Computed values

compound; symmetry; case; method; remark; result
CuInP2S6-type CuInP2Se6 monolayer; -; biaxially strained by -1%, polar distortion removed, polar-phase cell retained; DFT-r2SCAN; not checked against measurements; energy relative to the polar phase 134.12 meV per 10-atom cell
w-AlN; -; Ti–Mg defect pair (Ti_{Al}–Mg_{Al}), charge +1, spin 1/2, about Cs symmetry, nucleus: Al with 4 N at 1.87 to 1.91 Å, 1.91 Å from the atom with the most spin; r²SCAN on HSE06 geometries; the isotropic part lacks core polarization; "isotropic component of the aluminum-27 hyperfine interaction -23.2 MHz; ²⁷Al anisotropic hyperfine constant b (A∥ = a + 2b) 0.90 MHz"
gas-phase reaction of MoBr4 with (CH3)2NNH2 to form Mo(CH3N(CH3)NH)Br3 by proton transfer and HBr elimination; -; -; ωB97X-D3(BJ); -; "ΔrS(298 K, 1 bar) -16.8 J/(mol K); ZPE correction to ΔH_rxn -12.3 kJ/mol"
Co diffusion along the coincidence interface of Cu(111) with β-Si3N4(0001); -; matched at 9:1 surface cells, rotated by 0°, Si3N4 strained by -0.3% and -0.3%; RPBE; "the same calculation in r2SCAN missed its lab check; an idealized interface"; "substitutional Co energy relative to the most stable Co site there 0.00 eV; relative energy of the substitutional Co–vacancy pair on Cu sites, referenced to the most stable Co state there 0.65 eV; relative energy of the Co interstitial or interstitialcy, referenced to the most stable Co state there 0.29 eV"
alpha-Al2O3; #167; Cr substitutional on Al, charge +1, spin 1, about C1 symmetry, nucleus: O with 1 Cr at 1.84 Å and 3 Al at 1.89 to 2.04 Å, 1.84 Å from the atom with the most spin; DFT-HSE06; -; "principal component of A(¹⁷O) with the smallest absolute value -3.61 MHz; ¹⁷O A-tensor eigenvalue of intermediate magnitude 5.33 MHz; largest-magnitude principal value of the ¹⁷O hyperfine tensor 7.82 MHz; core-polarisation term of the isotropic ¹⁷O HFCC -0.58 MHz"
polar orthorhombic (Pca21) ZrO2 with C on 3.12% of the anion sites and compensating vacancies on 3.12% of the O sites; -; stress-free, Zr32C2O60 cell; DFT (LDA); not checked against measurements; "a-axis lattice constant 5.183 Å; b-axis lattice parameter 5.042 Å; unit-cell edge c 5.055 Å"
the aqueous cleavage of the Ge-Si bond of Ge(SiH3)(OH)2-SiH3 (a cluster model of SiGe) by OH⁻; -; 6 further explicit waters, etchant at 1 mol/L, associative path; r²SCAN-D4/SMD//B3LYP-D4; this method missed its lab check; "Gibbs free energy of association of the separated reactants into the reactant complex at 25 °C -6.2 kJ/mol; Gibbs free energy of the first transition state (Ge-O bond formation and 2 H transfers) relative to the separated reactants at 25 °C 20.0 kJ/mol; Gibbs free energy of the first intermediate (adduct) relative to the separated reactants at 25 °C 15.3 kJ/mol; Gibbs free energy of TS2 (Ge–Si bond cleavage) relative to the separated reactants at 25 °C 71.8 kJ/mol; free energy of intermediate 2, with the bond cleaved and a new group on the centre, relative to the isolated reactants at 25 °C 60.4 kJ/mol; free energy of the H-transfer transition state TS3 relative to the isolated reactants at 25 °C 58.1 kJ/mol"
amorphous mixed oxide of indium, gallium and zinc in the atomic proportions 2:1:2; -; "Zn atom (bonded to 4 O; 3.44 Å from the defect) at an O vacancy with one H 2.9 Å away (charge -1; as H on metal; the missing O was bonded to 2 Ga and 1 Zn; the metals nearest to the vacant site are In at 2.1 Å, In at 2.1 Å, Zn at 2.2 Å, Zn at 3.3 Å and Ga at 3.4 Å)"; HSE06 on r²SCAN geometries; "such values missed their lab check; a learned potential made the glass; it may ionize in a larger cell; metals trap two of the electrons, and in HSE06 such forms are almost never as stable as charge +1; includes a lasting rearrangement of the glass"; ⁶⁷Zn quadrupole coupling C_Q (eQV_zz/h) 35.5 MHz
Sb_Ti-doped TiO2 anatase (I41/amd) at 6.25% Ti-site occupancy (1.8×10^21 cm^-3); -; periodically repeated neutral impurity with -42m point symmetry, at the pure host's r2SCAN lattice constants; DFT-r2SCAN; not checked against measurements; "⟨dNN⟩ around Sb 1.960 Å; shortest Sb nearest-neighbor distance 1.950 Å; max. Sb NN distance 1.980 Å; off-site displacement of the antimony atom 0.00 Å; average distance from the original host atom to its nearest neighbors before substitution 1.951 Å"
layer of atomic N on the Si-terminated C49-TiSi2(021) surface; -; axes a < c < b, 9.8 N atoms/nm²; RPBE on rescaled rev-vdW-DF2 geometries; "the same calculation in rev-vdW-DF2 missed its lab check on pure metals; the real surface would probably be partly covered by its own adatoms; the layer reconstructs the surface, and other reconstructions may be lower; metastable, as a structure with one of the layer's atoms under the surface lies lower"; ⟨E_ads⟩ per N, reference NH3(g) − 3/2 H2(g), negative if exothermic 0.31 eV
bare tetragonal SrTiO3(001), TiO2-ended; -; ordered monolayer of the carboxylic acid C11H5F17O2 (R-COOH → RCOO* + H*, R = 1H,1H,2H,2H-perfluorodecyl, H* on a surface anion), packing density 3.3 molecules/nm², 1 per supercell; rev-vdW-DF2; "this kind of calculation missed its lab check; such tilts were far too large"; inclination of the molecular tails to the surface normal 30 deg
SiO2 on Si0.5Ge0.5(001) biaxially strained to the Si lattice constant; -; "O atom (bonded to 2 Si at 1.64 to 1.66 Å with an angle of 161°; 2.6 Å from the defect's centre; 2.9 Å into the amorphous SiO2 from the interface) at an O vacancy (charge 0; 2.2 Å into the amorphous SiO2 from the interface) in a stack"; DFT-HSE06; "one small model of the interface; the alloy is an ordered stand-in"; ground-state IAO charge of O -0.91 e
elementary step SiH3Cl* → SiH3* + Cl* on tetragonal MoSi2(112) (Si termination) with C6H6 pre-adsorbed at 1.8 per nm²; -; cell cross-section 1.65 nm^2; rev-vdW-DF2; "this method missed its lab check on clean surfaces' barriers; an adsorbed state may be short-lived"; activation barrier for the back reaction starting from separately adsorbed products 1.46 eV
ScI* on ScSi(010) (Sc/Si termination, cell with c < a < b); -; -; rev-vdW-DF2; this method missed its lab check; ΔEf (vs. Sc(s), HI(g), H2(g)) -1.71 eV
interstitial oxygen near the interface between amorphous HfO2 and the underlying amorphous InGa3Zn2O8; -; located 0.2 Å from interface 1 within a-InGa3Zn2O8, at q = 0 bonded to 1 Hf + 1 O + 1 Zn, at q = -2 bonded to 1 Hf + 1 In + 1 Zn; DFT-HSE06; "one site in one model; the glass itself may hold the carrier; includes a wider rearrangement of the stack; the defect moves or rebonds away from this site; not converged with the cell's size; its depth differs with its charge; this method missed its lab check; includes rebonding"; ΔQ between the relaxed geometries of charge states 0 and -2 22.7 amu^½ Å
monoclinic HfO2; #14; Ti–Lu defect pair (Ti_{Hf}–Lu_{Hf}), charge +1, spin 1, about C1 symmetry, nucleus: Lu with 7 O at 2.14 to 2.30 Å, part of the defect, 3.88 Å from the atom with the most spin; DFT-HSE06; the isotropic part lacks core polarization; "¹⁷⁵Lu hyperfine tensor principal value of least absolute size -16.1 MHz; principal ¹⁷⁵Lu hyperfine value (middle in size) -16.8 MHz; principal ¹⁷⁵Lu hyperfine value (largest in size) -17.9 MHz"
bare Ru(0001); -; "band of the Si-F stretch of F bonded to Si (mixed with the Si-F stretch of F bonded to Ru and Si; the lower in wavenumber of 2 such; one mode per cell) at the reacting site before the step F* + SiF3* → SiF4 (earlier: SiF4 dissociates at its bond to F), 1.0 nm² cell"; r²SCAN+rVV10; -; "avg. bond length (stretching bonds) 1.636 Å; Cartesian harmonic force constant k coupling the two atoms along their bond 21.4 eV/Å²; band composition (share of the assigned motion) 78 %"
a free-standing (101) film of 6 cation layers cut from anatase (I41/amd) TiO2; -; 2×1 cell, bare, doped with 1 N for O and 1 F for O per 39 Å² cell, dopants in the outermost cation layer; PBEsol on r²SCAN+rVV10 geometries; not checked against measurements; "N dopant solution energy vs. HF and NH3 taken in and H2O expelled 1.063 eV per N; vacuum-level offset of the doped film minus that of the undoped film (dopant-side face relative to the opposite face) -0.06 eV"
N on O's site near the interface of amorphous SiO2 on amorphous InGaZnO4; -; 5.5 Å into the amorphous SiO2 from interface 1, at a site bonded to 2 Si, Fermi level at the VBM of amorphous InGaZnO4, against N2 molecules and O2 molecules; DFT-r2SCAN; "one site in one model; not converged with the cell's size; not checked against measurements"; formation energy, charge state +2 4.53 eV
pristine MgO(100) surface; -; reaction Mg* + 2 HCl(g) + 2 THF(g) → Mg vacancy holding 2 H + MgCl2(THF)2(g) at a top Mg atom (originally bonded to 5 O), 1.41 nm^2 surface supercell; ωB97M-V//r²SCAN+rVV10; not checked against measurements; ΔE_rxn per atom removed (overall reaction) -1.39 eV
Cu2O; Pn-3m; Cl on O's site next to Cl on O's site, in its lowest form at each charge; DD-r²SCAN; "the supercell may bias an open shell's anisotropy; not checked against measurements"; "lowest principal value of the elastic dipole tensor for q = +1, EF = E_VBM (positive = expansive) 5.0 eV; intermediate principal component of the defect elastic dipole in charge state +1, Fermi energy at the valence-band maximum, positive for a defect that expands the host 8.3 eV; highest principal component of the elastic dipole tensor, P_max (charge state +1, Fermi level at the valence band maximum, positive for expansion of the host) 12.7 eV"
fluorinated w-ZnO(10-10), 11.9 F nm⁻²; -; "C atom (bonded to H and 2 C; one of 5 alike) of intact adsorbed aniline, coverage 0.75 × 10¹⁴ cm⁻²"; PBEsol ΔSCF on r²SCAN+rVV10 geometries; "not checked against measurements; the surface is metastable, as it has a lower form; a bond of the surface opens"; C 1s XPS chemical shift vs. C bonded to H and 2 C in gaseous aniline, mean of 5 such atoms 0.75 eV
4H-SiC; #186; Ti–Be defect pair (Ti_{Si}–Be_{Si}), on a hexagonal Si lattice site and a quasi-cubic Si lattice site, respectively, total spin moment 1 μB in the -1 charge state and 0 μB in the -2 charge state; DFT-r2SCAN; such values missed their lab check; emission FWHM at 0 K for electron capture in charge state -1 0.51 eV
adsorbate-free Si(100) with buckled Si-Si dimers in a p(2×2) arrangement; -; "N atom (in C6H18N3Ti; bonded to 2 C and Ti; one of 2 alike) of the adsorbed product of the step Ti(NMe2)4 → Ti(NMe2)3* + NMe2*, coverage 0.85 × 10¹⁴ cm⁻²"; r²SCAN on r²SCAN+rVV10 geometries; the product may have lower forms; "Bader charge on N in the ground state -1.24 e; QTAIM charge of N in the presence of the core hole, including the hole's charge -1.19 e; adsorbate Bader electron gain in the core-hole state (overstates charge transfer) 0.41; range of initial-state N 1s core-level shifts among like atoms (max − min) 0.11 eV"